Calculated properties

When Ho4Co3Ga16 (P4/mmm) is calculated with r2SCAN meta-GGA, the mean Bader basin volume (Ho) is 15.7 Å³, the mean Bader basin volume (Co) is 14.2 Å³ and the mean Bader basin volume (Ga) is 17.7 Å³.
When ScHfTi2As2 (I4mm) is calculated with r2SCAN meta-GGA, the mean Bader basin volume (Sc) is 11.4 Å³, the mean Bader basin volume (Hf) is 17.1 Å³, the mean Bader basin volume (Ti) is 13.1 Å³ and the mean Bader basin volume (As) is 25.2 Å³.
When CsSmS2 (P63/mmc) is calculated with r²SCAN+rVV10, the mean Bader basin volume (Cs) is 35.8 Å³, the mean Bader basin volume (Sm) is 18.1 Å³ and the mean Bader basin volume (S) is 32.8 Å³.
We ran r2SCAN meta-GGA on Sc5MgZr2 (P-1) and found that its mean Bader basin volume (Sc) is 17.7 Å³, its mean Bader basin volume (Mg) is 17.9 Å³ and its mean Bader basin volume (Zr) is 43.2 Å³.
When ordered Hg0.5Cd0.5Te (Cm) is calculated with r²SCAN+rVV10, the mean Bader basin volume (Hg) is 29.9 Å³, the mean Bader basin volume (Cd) is 24.7 Å³ and the mean Bader basin volume (Te) is 42.0 Å³.
When Rb3USn2S6 (C2/m) is calculated with r²SCAN+rVV10, the mean Bader basin volume (Rb) is 27.8 Å³, the mean Bader basin volume (U) is 18.9 Å³, the mean Bader basin volume (Sn) is 23.1 Å³ and the mean Bader basin volume (S) is 31.5 Å³.
We ran r2SCAN meta-GGA on Ca2Cu3GaGe4 (P-4m2) and found that its mean Bader basin volume (Ca) is 13.6 Å³, its mean Bader basin volume (Cu) is 15.8 Å³, its mean Bader basin volume (Ga) is 16.7 Å³ and its mean Bader basin volume (Ge) is 21.3 Å³.
When Sc3NbMn8 (P1) is calculated with r2SCAN meta-GGA, the mean Bader basin volume (Sc) is 11.8 Å³, the mean Bader basin volume (Nb) is 19.5 Å³ and the mean Bader basin volume (Mn) is 17.6 Å³.